compound, space group, case, functional, remark, result
CuAu-I ordered InGaAs2, P-4m2, -, "an independent-particle absorption spectrum (r2SCAN+rVV10, shifted to HSE06's gap)", -, calculated energy of the absorption threshold above the fundamental gap 0.11 eV; 589 nm birefringence 0.026; index of refraction at 589 nm 3.87
Mo₂C, P3̄1m, -, DFT-r2SCAN, -, width of the spectral range with hyperbolic behavior 0.00 eV; chroma in the L*a*b* color space 2; lightness index L* 79; a* 0.00; CIELAB b* 2; lowest plasma energy Ep over electric-field directions 4.62 eV
Cd₂SbBr, I4̄2d, -, DFT-r2SCAN, -, K0 28 GPa
antiperovskite InNd₃N (210) surface, -, -, DFT-r2SCAN, -, work function φ 2.84 eV
AlMoO4, Cmmm, -, r2SCAN+U, -, r2SCAN+U BTE phonon MFP at 50% thermal conductivity accumulation at 300 K 32.5 nm; relative weight of four-phonon processes in the scattering of heat-conducting phonons at 300 K (r2SCAN+U Boltzmann transport) 4.7 %; enhancement of lattice thermal conductivity by isotopic purification at 300 K (r2SCAN+U) 3.1 %
NbTe₃, Cmcm, -, "the bands' velocities (r2SCAN, with PBEsol's spin-orbit correction)", -, r2SCAN plasma energy including any spin-orbit correction 2.83 eV
Mg₃SeS₂, Cc, -, DFT-r2SCAN, -, K0 56 GPa
La₂SrO₄, Fd3̄m, -, "strained cells' levels (r2SCAN, without spin-orbit coupling)", -, deformation potential Ξ of the conduction band 2.3 eV
BiZrMg, P4/nmm, -, r2SCAN+rVV10, -, formation energy -0.23 eV atom⁻¹
Zn₂CdTe₃, Imm2, -, DFT-r2SCAN, -, magnetization M 0.00 μB/atom
Mo4N3, Imm2, -, DFT-r2SCAN, -, K0 356 GPa
Ti₂N, P4/nmm, spin-orbit: if heavy, DFT-r2SCAN, -, "logarithmic average phonon frequency ω_log in r2SCAN, including any spin-orbit correction 33.3 meV; clean-limit λL (r2SCAN, SOC-corrected where applicable) 51 nm; intrinsic coherence length ξ0 (r²SCAN, SOC-corrected where applicable) 1786 nm; relative spread of the superconducting gap over the Fermi surface (r2SCAN, with any SOC correction) 361 %; λ⟨ω²⟩ (r2SCAN, with any SOC correction) 600 meV²; depairing critical current density in the clean limit 2.17 MA/cm²"
GdFeO3-type MnBiO₃, -, -, "r2SCAN+rVV10, for the best-conducting or the mean polarisation", above a zero of ε1 at 0.90 eV that is too damped to count, ħω_p of the lowest plasmon (most conductive polarisation or polarisation average) 10.84 eV
Rh4In3Ga, P4/mmm, -, "r2SCAN+rVV10, from the Fermi surface", -, average Drude plasma frequency 4.99 eV
CaSiTeO6, P312, -, revTPSS, -, mass density 4.48 g/cm³
gamma-PbCsI₃, -, -, DFT-HSE06, -, calculated smallest direct gap 2.31 eV